First-principles data

Q: What does TASK give for Ge2H12B2N2 (space group P21/c)?
A: The computed bandgap is 5.6 eV.